We ran r2SCAN+rVV10 on the reaction Hf-O + H2 → Hf-H + H-O of one molecule with one Hf-O bond in HfSiO4 with an amorphous structure (at one 2.07 Å bond picked as typical, with the attacked Hf bonded to 6 O, and the leaving O to 1 Si and 2 Hf at angles of 100° and 141° to the bond, at the transition state) (remark: a learned potential made the glass; the attacked bond doesn't fully break) and found that its distance of the departing oxygen atom from the attacked hafnium atom is 2.18 Å, its separation between the Hf under attack and the incoming molecule's attacking H is 1.87 Å, its d(H_attacking–H_transferred) is 2.32 Å and its distance between the leaving-group oxygen and the transferring hydrogen is 0.99 Å.
When the reaction Hf-O + H2O → Hf-OH + H-O of one molecule with one Hf-O bond in HfO2 with an amorphous structure (at one 2.2 Å bond picked as typical, with the attacked Hf bonded to 6 O, and the leaving O to 4 Hf at angles of 99°, 102° and 105° to the bond, in the product) is calculated with r2SCAN+rVV10 (remark: a learned potential made the glass; other bonds change too; the attacked bond doesn't fully break), the distance of the departing oxygen atom from the attacked hafnium atom is 2.28 Å, the separation between the Hf under attack and the incoming molecule's O is 2.19 Å, the distance d(O–H) between the molecule's O and the H being transferred is 2.86 Å and the distance between the leaving-group oxygen and the transferring hydrogen is 1.00 Å.